Calculated properties

[r2SCAN+rVV10] a-SiCN:H (39 at.% H, Si36N22C28H54), reaction Si-C + H2O → Si-OH + H-C of one molecule with one Si-C bond, at one 1.91 Å bond picked for a low transition state, with the attacked Si bonded to 1 N and 3 C, and the leaving C to 4 Si at angles of 99°, 102° and 108° to the bond (remark: the glass is a bond-switching model): ZPE(pre-reaction complex) − ZPE(free molecule) − ZPE(empty glass) = 0.08 eV, zero-point energy correction to the reaction energy (relative to the free gas and the empty glass) = 0.09 eV
[r2SCAN+rVV10] organosilicate glass (SiCOH) with two methyl groups to three Si (modelled as Si27C18O45H54), reaction Si-O + HBr → Si-Br + H-O of one molecule with one Si-O bond, at one 1.62 Å bond picked as typical, with the attacked Si bonded to 4 O, and the leaving O to 2 Si at an angle of 139° to the bond (remark: the glass is a bond-switching model): ZPE(pre-reaction complex) − ZPE(free molecule) − ZPE(empty glass) = 0.05 eV, zero-point energy correction to the reaction energy (relative to the free gas and the empty glass) = 0.13 eV